GeSi₃V₂ (Amm2) by PBEsol => heat of formation -0.4 eV atom⁻¹
AlHg₃La (I4mm), +0.5% biaxial strain parallel to (001) by PBEsol => computed E_g 0.0 eV
Nb₈Sn (Fmmm) by r2SCAN+D3(BJ) => heat of formation -0.1 eV atom⁻¹
HfNbO₈SrV (Cm) by PBEsol => isotropic aggregate V_P 4.362 km/s, S-wave velocity of the polycrystalline material 2.416 km/s, elastic-constant Debye temperature T_D 318.6 K
BrCsK₂O (P4/mmm) by PBEsol => CBM effective mass 0.33 m₀
AlIn₂N₄Sc (Cmmm), [001] axis strained uniaxially by -2% by PET-MAD-S 1.6 (machine-learned potential) => mean atomic volume 11 Å³ per atom
TiMo5Si4 (P4/mmm) by PBEsol (remark: without LO-TO splitting) => highest optical phonon frequency at Γ 342 cm⁻¹
NaS₂Sc (P-3m1) by LDA => G_VRH 38.16 GPa, polycrystalline Young's modulus (Hill) 95.18 GPa, C11 128.6 GPa, C12 43.81 GPa, C13 26.77 GPa
SrZn (R-3m) by PBEsol => electron-phonon resistivity at 300 K 34 μΩ cm
AgAsMgO₄ (Cmcm) by N12 => CBM effective mass 0.35 m₀
Na3In2GaO6 (P-31m), +2% uniaxial strain along [0001], other dimensions held by PBEsol (remark: without LO-TO splitting) => highest optical phonon frequency at Γ 500 cm⁻¹
Al₂GaN₄Sc (P3m1), -1.5% [0001] uniaxial strain, lateral dimensions fixed by LDA => E(ε) − E(0) 2.618 meV atom⁻¹, stress along the uniaxial loading direction (positive for tension) -4.686 GPa